First-principles data

At the r2SCAN+rVV10 level, V2WSe6 (#12) shows a largest spin moment within a sphere of 1.18 μB.

At the r2SCAN+U level, PuOBr (plutonium(III) oxybromide) (#129) shows an electrons per atom (filled shells, Pu 6d) of 1.2, a band centre from the valence band top (filled shells, Pu 6d) of -4.50 eV, an electrons per atom (filled shells, Pu 5f) of 5.2, a band centre from the valence band top (filled shells, Pu 5f) of -1.04 eV, an electrons per atom (filled shells, O 2p) of 4.7 and a band centre from the valence band top (filled shells, O 2p) of -4.23 eV.

According to r2SCAN meta-GGA, Co3Ni13 (Amm2) has a states at the Fermi level of 1.31 per eV per atom.

According to r2SCAN meta-GGA, the 119Sn Mössbauer spectrum of FePd6Sn (P4/mmm) has an isomer shift against CaSnO3 or SnO2 (Sn) of 1.64 mm/s and a quadrupole splitting (Sn) of 0.02 mm/s.

According to r2SCAN meta-GGA, PrVO4 (I41/amd) has a distance to the next valence band of 0.00 eV.

At the r2SCAN meta-GGA level, ScTiCu4Zn2 (#123) (remark: metallic, and in good metals electrons carry most of the heat) shows a bulk over shear modulus of 2.58, a longitudinal sound speed of 5.15 km/s, a transverse sound speed of 2.61 km/s, a mean sound speed of 2.92 km/s, a Debye temperature of 363 K and a minimum lattice thermal conductivity of 1.0 W/(m K).

According to r2SCAN meta-GGA, Zn5Al2 (#127) has a bulk modulus of 76 GPa.

According to r2SCAN shifted to the HSE06 gap, Rb2Y2SnO6 (#12) has a refractive index at long wavelengths of 1.77, an electronic permittivity of 3.14, a refractive index at 589 nm of 1.80, a birefringence at long wavelengths of 0.087, a birefringence at 589 nm of 0.095 and a Abbe number of 39.